Q: What does DFT (r2SCAN) give for hexagonal Li₃Ca₂ZnN₃ (space group P6̄m2, #187)?
A: The calculated minimum direct band gap is 1.98 eV.

Task: estimate the hybrid DFT (HSE06) result for tetragonal Tl₃Bi₂O₄Cl₃ (space group P4/mmm, #123).
Answer: calculated minimum direct band gap 2.86 eV

Task: estimate the r²SCAN+rVV10 result for rhombohedral BeCN₂ (space group R3̄m, #166).
Answer: calculated minimum direct band gap 4.27 eV

Task: estimate the DFT (r2SCAN) result for tetragonal SrCa₂SnS₄ (space group P4/mmm, #123).
Answer: calculated minimum direct band gap 0.39 eV

Q: What does PBE0 give for orthorhombic KSc₂F₇ (space group Cmmm, #65)?
A: The calculated minimum direct band gap is 9.11 eV, the theoretical density is 3.08 g/cm³ and the decomposition energy ΔE_d (compound minus competing phases) is 4 meV per atom.

Task: estimate the hybrid DFT (HSE06) result for Cs2SiCl6 (space group Fm-3m).
Answer: calculated minimum direct band gap 4.61 eV

Task: estimate the hybrid DFT (HSE06) result for orthorhombic K₂Cu₂GeS₄ (space group C222, #21).
Answer: calculated minimum direct band gap 2.23 eV, theoretical density 3.43 g/cm³ and decomposition energy ΔE_d (compound minus competing phases) 46 meV per atom

Q: What does hybrid DFT (HSE06) give for Sr2BiVO6 (space group Cmc21)?
A: The calculated minimum direct band gap is 4.19 eV.

Task: estimate the r²SCAN+U result for monoclinic TlCrCl₃ (space group C2/c, #15).
Answer: calculated minimum direct band gap 1.72 eV

Task: estimate the r²SCANh result for hexagonal Cs₂Ti(TeO₃)₃ (space group P6₃/m, #176).
Answer: calculated minimum direct band gap 3.89 eV, calculated fundamental gap including spin–orbit effects 3.78 eV, theoretical density 4.50 g/cm³ and decomposition energy ΔE_d (compound minus competing phases) 32 meV per atom

Q: What does hybrid DFT (HSE06) give for Li4NbO2F3 (space group P63/mmc)?
A: The calculated minimum direct band gap is 2.78 eV.

Q: What does hybrid DFT (HSE06) give for YAuTe2 (space group Pmn21)?
A: The calculated minimum direct band gap is 0.93 eV.

Task: estimate the HSEsol result for tetragonal LiCd₂AlS₄ (space group P4̄2m, #111).
Answer: calculated minimum direct band gap 3.26 eV, theoretical density 3.69 g/cm³ and decomposition energy ΔE_d (compound minus competing phases) 14 meV per atom

Q: What does hybrid DFT (HSE06) give for chalcopyrite BeSiAs2 (space group I-42d)?
A: The calculated minimum direct band gap is 1.64 eV.

Task: estimate the DFT-PBE result for orthorhombic Cs₃LiPb₄ (space group Cmcm, #63).
Answer: calculated minimum direct band gap 0.39 eV

Task: estimate the HSE06+D3 result for orthorhombic NbO₂I (space group Pnma, #62).
Answer: calculated minimum direct band gap 2.02 eV, calculated fundamental gap including spin–orbit effects 1.72 eV, theoretical density 5.64 g/cm³ and decomposition energy ΔE_d (compound minus competing phases) -32 meV per atom

Q: What does hybrid DFT (HSE06) give for tetragonal Li₂Tl₂HfSe₄ (space group P4₂/nnm, #134)?
A: The calculated minimum direct band gap is 2.94 eV.

Task: estimate the r²SCAN+rVV10 result for orthorhombic lead hexafluorozirconate (space group Cmme, #67).
Answer: calculated minimum direct band gap 5.67 eV

Q: What does hybrid DFT (HSE06) give for cubic WSBr (space group F4̄3m, #216)?
A: The calculated minimum direct band gap is 1.92 eV.

Q: What does r²SCAN+U give for tetragonal FeRuO₄ (space group I4₁md, #109)?
A: The calculated minimum direct band gap is 0.33 eV.

Task: estimate the DFT-PBE result for monoclinic disodium tungstate (space group P2/c, #13).
Answer: calculated minimum direct band gap 3.61 eV

Q: What does r²SCAN+U+rVV10 give for monoclinic iron(II) hydroxide (space group P2₁, #4)?
A: The calculated minimum direct band gap is 2.47 eV.

Task: estimate the HSEsol result for orthorhombic Cs₂CuTaS₄ (space group Fddd, #70).
Answer: calculated minimum direct band gap 3.69 eV, calculated fundamental gap including spin–orbit effects 3.31 eV, theoretical density 4.38 g/cm³ and decomposition energy ΔE_d (compound minus competing phases) -19 meV per atom

Task: estimate the hybrid DFT (HSE06) result for trigonal YCuTe₂ (space group P3m1, #156).
Answer: calculated minimum direct band gap 2.13 eV